Computed values

GGA-PBE run on tetragonal TiHfCN (P4/mmm, tetragonal), +2% biaxial strain in the (001) plane, other dimensions held finished: lowest zone-center optical phonon frequency (negative if imaginary) = 208.1 1/cm
LAK run on orthorhombic cobalt palladium silicide (CoPd3Si8) (Cmmm, orthorhombic) (remark: doubtful: it includes the strain energy of another functional's geometry) finished: formation energy per atom = 0.00 eV atom⁻¹
PET-MAD-S 1.6 (machine-learned potential) run on orthorhombic tantalum niobium nitride (TaNb3N4) (Pmm2, orthorhombic), -0.5% biaxial strain in the (001) plane finished: volume per atom = 10.6 Å³ per atom
GW (G0W0@PBE) run on cubic barium titanium oxide (BaTiO3) (Pm-3m, cubic), on the lattice of PbTiO3 finished: calculated VBM–CBM gap = 3.24 eV; vs experimental value: unstrained BaTiO3 (Pm-3m): band gap = 3.41 eV (thermal gap from high-temperature equilibrium conductivity (above 600 C), conductivity minimum vs PO2)
DFT-LDA run on rock salt rubidium chloride finished: calculated VBM–CBM gap = 4.97 eV; vs experimental value: band gap = 8.35 eV (NaCl structure)
r²SCAN run on tetragonal potassium lanthanum tin oxide (KLaSn2O6) (P4/mmm, tetragonal) finished: volume per atom = 13.4 Å³ per atom
PBE+D3(BJ) run on rhombohedral hafnium zirconium sulfide (Hf2ZrS6) (R-3, rhombohedral), +1.5% biaxial strain in the (0001) plane finished: volume per atom = 22.1 Å³ per atom
GGA-PBEsol run on hexagonal titanium tantalum silicide (TiTaSi2) (P-6m2, hexagonal), -1.2% uniaxial strain along [001] finished: lowest zone-center optical phonon frequency (negative if imaginary) = 133.8 1/cm